First-principles data

MoGeSi in I4mm, Ta<sub>Mo</sub>, 1 in 9 | SevenNet-0 (machine-learned potential) | substitution energy E<sub>sub</sub>: 0.42 eV
KSn<sub>2</sub>Cl<sub>5</sub> in I4/mcm, In<sub>Sn</sub>, 25% In | HSE06 | calculated largest E<sub>g</sub> near the Fermi energy: 1.632 eV | calculated occupied-unoccupied gap: 1.185 eV | total spin moment per cell: 1 Bohr magnetons | largest local magnetic moment (spin contribution): 0.275 Bohr magnetons